With DFT-r2SCAN, we obtain for a vacancy of Al next to a vacancy of N in wurtzite AlN (P63mc) (net spin 0 μB at charge +2 and 1 μB at charge +1) (remark: the spin is unsure; may be a broken-symmetry spin state; this method missed its lab check) a transition level ε(+2/+1) measured from the VBM of 0.67 eV and a transition level ε(+2/+1) measured down from the CBM of 4.24 eV.
With DFT-r2SCAN, we obtain for interstitial vanadium diffusion in cubic diamond (carbon) (path: the lowest for long-range travel, charge +1) (remark: this method missed its lab check) a migration volume (positive if pressure raises the barrier) of 0.6 Å^3, a ∂Em/∂ε_biax in the (001) plane, tensile strain positive of -32 meV/%, a (∂Em/∂ε)_min over orientations, uniaxial stress along [110], tension positive of -246 meV/% and a maximum strain derivative of the migration barrier over orientations, uniaxial stress along [110] (tensile strain positive) of 215 meV/%.
With PBE0-D3(BJ)//ωB97X-D3(BJ), we obtain for the gas-phase ligand exchange W((CH3)3CN)2(N(CH3)2)2 + BH3 → WH((CH3)3CN)2(N(CH3)2) + BH2N(CH3)2 (remark: not checked against measurements) a heat of reaction ΔH at 298 K of -105.0 kJ/mol.
With DFT-r2SCAN, we obtain for the Ti_Rh-C_i pair in Rh (rhodium) (Fm-3m) (3.36 Å pair in a 108-site cell, 3 host atoms common to both first shells, C–Rh coordination number 6) (remark: not checked against measurements) a pair binding energy (positive when binding is favorable) of 0.086 eV.
With DFT-r2SCAN, we obtain for a Ga atom (bonded to 4 O; 2.70 Å from the defect) at interstitial H (charge -1; as H on metal; nearest metals Ga at 1.6 Å, Ga at 2.7 Å, Zn at 2.8 Å, Zn at 3.0 Å and Ga at 3.0 Å) in non-crystalline Ga-Zn oxide of metal composition Ga:Zn = 2:1 (remark: such values missed their lab check; a learned potential made the glass; usually not the lowest form at this charge; includes a lasting rearrangement of the glass) a ⁷¹Ga C_Q of 30.5 MHz and an asymmetry parameter η of the electric field gradient tensor of 0.88.
With HISS, we obtain for magnesium incorporated on the hafnium sublattice (MgHf) in ferroelectric orthorhombic hafnium oxide (spin-polarized, total moment 0 μB at charge state 0 and 1 μB at charge state -1) (remark: one charge is never the lowest (negative U); one vibration describes it poorly; from an extrapolated curve; such values missed their lab check) a SHR in charge state 0, from the geometry of charge state -1 of 46.
With DFT-PBEsol, we obtain for the band of the C-C stretch of CH3 bonded to C (mixed with the N-C stretch of CH2 bonded to C and N; the lower in wavenumber of 2 such; one mode per cell) at the reacting site after the step (O)2Hf(NEtMe)2* + H2O → (O)2Hf(NEtMe)(OH)* + HNEtMe (earlier: Hf(NEtMe)4 binds at O-H and loses NEtMe as HNEtMe, then the grafted group loses NEtMe as HNEtMe to another O-H) on a-SiO2 with 4.1 surface OH sites per nm² (simulation cell of 1.5 nm²) (remark: such values missed their lab check in r2SCAN+rVV10; one small patch, and a learned potential made the glass; the product may have lower forms) a harmonic vibrational wavenumber ν̃ of 880 cm^-1.
Calculations on Si3H8 adsorbed on Ru/Si-terminated CsCl-type RuSi(110) precovered with 6.2 CO per nm² (A = 0.97 nm²) with RPBE//rev-vdW-DF2 (remark: the same calculation in rev-vdW-DF2 missed its lab check on clean surfaces; it may split as it lands) yield an adsorption energy ΔE_ads (exothermic negative) of 0.21 eV.
Calculations on the lanthanum–tantalum complex (LaZr–TaZr) in monoclinic zirconia (P21/c) (charge -1, spin 1/2, about C1 symmetry, nucleus: Zr with 7 O at 2.02 to 2.29 Å, 3.96 Å from the atom with the most spin) with PBEsol on HSE06 geometries (remark: not checked against measurements) yield a ⁹¹Zr nuclear quadrupole coupling constant (NQCC) of -30.6 MHz.
With rev-vdW-DF2//r²SCAN+rVV10, we obtain for the reaction Y* + 3 F* + 3 HBr(g) → Y vacancy + YBr3(g) + 3 HF(g) at a top Y atom (originally bonded to 8 F) on YF3(010) surface (cell area 1.66 nm²) (remark: r2SCAN+rVV10 missed its lab check on which materials etch) an overall reaction energy, normalised to the number of atoms removed of 5.81 eV.
With r²SCAN+rVV10//rev-vdW-DF2, we obtain for the HCO adsorbate on the Ru(10-15) slab with a pre-existing adlayer of 1.8 Cp rings/nm² (A = 1.69 nm²) (remark: the same calculation in rev-vdW-DF2 missed its lab check on clean surfaces) a reaction energy to form it from the gases CH4, H2O and H2 of 0.73 eV.
Calculations on a chromium interstitial defect (Cr(i)) in 2H-molybdenum ditelluride with r²SCAN+rVV10 with HSE06 band edges (remark: a lower state may be missing) yield a ZPL position for hole capture by a center of charge 0 of 0.86 eV, a reorganisation energy λ for hole capture by a centre of charge 0 of 0.11 eV, a mean energy of the phonons coupled to hole capture by a centre of charge 0 of 21 meV, a lower bound on the Huang–Rhys factor S for hole capture in charge state 0 of 5.1, a crossing-point barrier for nonradiative multiphonon hole capture by the center in charge state 0 of 1.27 eV and a full width at half maximum of the emission band at 300 K for hole capture at charge 0 of 0.18 eV.
Calculations on SiH3SiHSiH3 on Si-terminated CoSi2(111) with 0.7 iPr-DAD nm⁻² preadsorbed (1.49 nm² cell, iPr-dad: 1,4-diisopropyl-1,4-diazabutadiene) with optB88-vdW//rev-vdW-DF2 (remark: the same calculation in rev-vdW-DF2 missed its lab check on clean surfaces; a pose with a barely broken bond is lower; an adsorbed state may be short-lived) yield a formation energy with SiH4(g) and H2(g) as reference states of -1.21 eV.
With r²SCAN-D4//ωB97X-D3(BJ), we obtain for the gas-phase reaction of PtCl2(CO)2 with GeH4 giving the oxidative-addition product PtH(GeH3)Cl2(CO)2 (remark: the same calculation in ωB97M-V missed its lab check on transition metals' reaction enthalpies) a heat of reaction ΔH at 298 K of 30.6 kJ/mol.
With DFT-r2SCAN, we obtain for an O atom (bonded to 1 In and 2 Ga at 1.83 to 2.18 Å) (the lower in coupling of 2 such) in amorphous indium gallium zinc oxide with an atomic ratio of In:Ga:Zn = 2:3:1 (melt-quench model no. 7, without defects) (remark: such values missed their lab check; a learned potential made the glass) an electric quadrupole coupling constant C_Q of the O-17 nucleus of 3.05 MHz and an asymmetry parameter η of the electric field gradient tensor of 0.12.
With DFT-HSE06, we obtain for Ga on Si's site next to interstitial H in 4H-SiC (P63mc) (in its lowest form at each charge) (remark: it may have changed its form; not checked against measurements) an E_form(ε_biax = +2%) − E_form(ε_biax = 0), (001) plane, q = 0 of -397 meV.
Calculations on palladium incorporated on the aluminum sublattice (PdAl) in ordered Sc0.125Al0.875N (Cm) (ordered compound, not a random alloy, Wyckoff site 2a, 4 × N at d_avg = 1.91 Å) with DFT-HSE06 yield a ZPL position for hole capture by a center of charge -2 of 3.17 eV, a reorganisation energy λ for hole capture by a centre of charge -2 of 0.59 eV, a mean energy of the phonons coupled to hole capture by a centre of charge -2 of 68 meV, a crossing-point barrier for nonradiative multiphonon hole capture by the center in charge state -2 of 2.86 eV, a vertical emission energy for radiative hole capture by the -2 state of 2.59 eV and a full width at half maximum of the emission band at 300 K for hole capture at charge -2 of 0.50 eV.
Calculations on an O atom (bonded to 1 In and 2 Zn; 2.90 Å from the defect) at an O vacancy (charge +2; the missing O was bonded to 3 In and 1 Zn; nearest metals Zn at 2.1 Å, In at 2.2 Å, In at 2.4 Å, In at 2.6 Å and In at 3.5 Å) in amorphous indium gallium zinc oxide with an atomic ratio of In:Ga:Zn = 2:1:3 with DFT-r2SCAN (remark: not checked against measurements; a learned potential made the glass; includes a lasting rearrangement of the glass; without the cell's charged background, about 0.2 eV higher per unit of positive charge; with the core hole its sign may differ) yield an O 1s binding energy shift without final-state effects, relative to the O average in the defect-free film of 0.04 eV and an initial-state chemical shift of the O 1s XPS binding energy from the same atom's defect-free value of 0.41 eV.
Calculations on a •N=Si2 center near the interface of Si3N4 on Si(001) (1.6 Å into the amorphous Si3N4 from interface 1, total charge +1, reaction: N-H → bare N + H in a nearby bond) with DFT-r2SCAN (remark: one path at one site in one model; the bonds that change differ from those named; the products have a lower arrangement; a carrier stays in the bands, so the reacting atoms have another charge; not checked against measurements) yield an energy of the transition state relative to the final state of 0.61 eV and a reaction energy (negative = exothermic) of 1.69 eV.
Calculations on N/Ti5Si3(0001) adlayer system with atomic N on the mixed Si/Ti termination (A = 1.44 nm²) with RPBE//rev-vdW-DF2 (remark: not checked against measurements; the surface itself rearranges) yield an adsorbate formation energy averaged over the layer, 8.3 nm⁻², with the chemical potential set by N2(g) of -1.52 eV and an adsorbate formation energy averaged over the layer, 18.8 nm⁻², with the chemical potential set by N2(g) of -0.91 eV.
With DFT-r2SCAN, we obtain for an O atom (bonded to 1 In, 1 Ga and 1 Zn; 2.83 Å from the defect) at an O vacancy with one H 2.2 Å away (charge -1; as H on metal; the missing O was bonded to 2 Ga and 1 Zn; the metals nearest to the vacant site are Ga at 1.6 Å, Ga at 1.6 Å, Zn at 2.1 Å, Ga at 3.2 Å and Zn at 3.4 Å) in InGaZnO4 (amorphous, quench rate = 3 K/ps) (remark: not checked against measurements; a learned potential made the glass; metals trap two of the electrons, and in HSE06 such forms are almost never as stable as charge +1; without the cell's charged background, about 0.2 eV higher per unit of positive charge; with the core hole its sign may differ) an O 1s binding energy shift without final-state effects, relative to the O average in the defect-free film of -0.32 eV and an initial-state chemical shift of the O 1s XPS binding energy from the same atom's defect-free value of 0.00 eV.
With HSE06 ΔSCF on r²SCAN geometries, we obtain for a Zn atom (neighbours O at 1.93, 2.03, 2.31 and 2.31 Å; H at 1.61 Å; nearest metal In at 3.16 Å; 1.61 Å from the defect) at an O vacancy with one H 3.5 Å away (charge -1; as H on metal; the missing O was bonded to 3 In and 1 Zn; the metals nearest to the vacant site are In at 1.9 Å, In at 2.2 Å, In at 2.2 Å, In at 2.4 Å and Zn at 2.9 Å) in amorphous In-Ga-Zn oxide (In:Ga:Zn = 4:2:3) (remark: not checked against measurements; a learned potential made the glass; it may ionize in a larger cell; metals trap two of the electrons, and in HSE06 such forms are almost never as stable as charge +1; without the cell's charged background, about 0.2 eV higher per unit of positive charge) a XPS chemical shift ΔEb of the Zn 2p level relative to its mean in the defect-free film of -0.39 eV.
Calculations on the reaction Ir(EtCp)(chd)* → Ir(cyclo[C(CHCH3)CHCHCHCH])(chd)* + H* on Ir(211) precovered with 1.6 (EtCp) per nm² (1.82 nm² cell, chd: 1,3-cyclohexadiene) with RPBE//rev-vdW-DF2 (remark: an adsorbate's ring lies on the surface, and has nearly left its metal; the reactant is unbound in this method, so this means little) yield an activation energy from the adsorbed reactant of 1.20 eV.
Calculations on an extra W atom in hydrogenated amorphous carbon (a-C:H) with 36% H (charge +2, mean over cells' lowest sites) with DFT-r2SCAN (remark: this method missed its lab check; the glass is a bond-switching model; an electronic state is unsure) yield a minimum interatomic distance to W of 2.08 Å.
Calculations on an m-HfO2 (-111) slab in vacuum (P21/c, 6 cation layers) (bare, 1 La_Hf + 1 H_i per 44 Å² cell, dopants in the second cation layer) with r²SCAN+rVV10 (remark: not checked against measurements) yield a dopant-induced mean bond-vector change of cation layer 1 (layers counted from the face near the dopants) of 0.10 Å, a dopant-induced mean bond-vector change of cation layer 2 (layers counted from the face near the dopants) of 0.25 Å, a dopant-induced mean bond-vector change of cation layer 3 (layers counted from the face near the dopants) of 0.12 Å, a dopant-induced mean bond-vector change of cation layer 4 (layers counted from the face near the dopants) of 0.03 Å, a dopant-induced mean bond-vector change of cation layer 5 (layers counted from the face near the dopants) of 0.01 Å and a dopant-induced mean bond-vector change of cation layer 6 (layers counted from the face near the dopants) of 0.01 Å.
Calculations on an O atom (bonded to 3 In and 1 Zn; 3.96 Å from the defect) at an O vacancy (charge +2; the missing O was bonded to 3 In and 1 Zn; nearest metals In at 2.3 Å, In at 2.5 Å, In at 2.6 Å, In at 2.8 Å and Zn at 2.9 Å) in non-crystalline In-Zn oxide of metal composition In:Zn = 2:1 with LAK on r²SCAN geometries (remark: such values missed their lab check; a learned potential made the glass; includes a lasting rearrangement of the glass) yield an electric quadrupole coupling constant C_Q of the O-17 nucleus of 2.94 MHz.
Calculations on the band of the antisymmetric Al-O stretch of O bonded to three Al and Hf (mixed with the symmetric Hf-O stretch of O bonded to three Al and Hf; Al-O stretch of O bonded to three Al and Hf; the higher in wavenumber of 2 such; one mode per cell) at the reacting site before the step HfCl3* → HfCl2* + Cl* (earlier: HfCl4 dissociates at its bond to Cl) on bare α-Al2O3(0001) (1.4 nm² cell) with DFT-PBEsol (remark: not checked against measurements; other bonds also changed, which the equation doesn't show; rough, from few k-points) yield a total in-plane IR intensity per cell (both components added) of 120 km/mol.
With DFT-r2SCAN, we obtain for F on S's site next to N on S's site in 2H-MoS2 (P63/mmc) (2H polytype, at the measured lattice, charge -1, Cs symmetry, local vibrational mode: the highest of 5) a mode kinetic energy fraction on the defect N of 0.92, a fraction of the mode's kinetic energy on a Mo atom 1.99 Å from the defect's N atom of 0.03 and an inclination to the c axis of the motion of the nitrogen atom in the defect of 83 deg.
With r²SCAN on r²SCAN+rVV10 geometries, we obtain for a C atom (in a molecule with no bond to the surface; bonded to H, 2 C and Hf; one of 5 alike) of intact adsorbed HfCp(NMe2)3 on Si(100)-(2×1) slab with one OH at the same end of every dimer in a row and one H at the opposite end (areal coverage of 0.85 per square nanometer) (remark: the surface is metastable, as it has a lower form) a ground-state QTAIM charge of C of -0.02 e, an atoms-in-molecules (AIM) charge on C with the core vacancy present and its charge counted of -1.27 e, a change in adsorbate Bader electron population from the ground state to the core-hole state (overestimates electron transfer) of 0.07 and a spread of initial-state C 1s binding-energy shifts over like sites (maximum minus minimum) of 0.18 eV.
With HSE06 on r²SCAN geometries, we obtain for an O atom (bonded to 1 Ga and 2 Zn; 3.90 Å from the defect) at interstitial H (charge +1; as a hydroxyl; nearest metals Ga at 2.4 Å, Ga at 2.5 Å, Ga at 2.5 Å, Zn at 3.0 Å and Ga at 3.1 Å) in amorphous Ga-Zn oxide (Ga:Zn = 5:1) (remark: such values missed their lab check; a learned potential made the glass) an electric quadrupole coupling constant C_Q of the O-17 nucleus of 5.11 MHz.
Calculations on an N atom (in C4H12N2Ti; bonded to 2 C and Ti) of the adsorbed product of the step Ti(NMe2)3* → Ti(NMe2)2* + NMe2* (earlier: Ti(NMe2)4 dissociates at its bond to NMe2) on bare (110)-oriented molybdenum surface (areal coverage of 0.89 per square nanometer) with r²SCAN on r²SCAN+rVV10 geometries (remark: the product may have lower forms; the hole is probably overscreened in this small cell) yield an atoms-in-molecules (AIM) charge on N with the core vacancy present and its charge counted of -1.20 e and a change in adsorbate Bader electron population from the ground state to the core-hole state (overestimates electron transfer) of 0.80.
Calculations on the aqueous cleavage of the Si-O bond of Si(OH)3-OPO(OH)2 (a cluster model of phosphosilicate glass) by HF2⁻ with NH4⁺ (with 3 extra water molecules treated explicitly, 1 mol L⁻¹ preassembled etchant, via an associative pathway) with ωB97M-V/SMD//B3LYP-D4 (remark: this method missed its lab check) yield a gas-phase electronic energy component of the Gibbs free energy of activation at 25 °C of -6.0 kJ/mol, a solvation contribution to the Gibbs free energy of activation (implicit solvent, 25 °C) of 33.9 kJ/mol, a ΔZPVE term in ΔG‡ (25 °C) of 2.4 kJ/mol, a thermal enthalpy term in the activation free energy at 25 °C of -3.0 kJ/mol and a −TΔS‡ at 25 °C of 6.2 kJ/mol.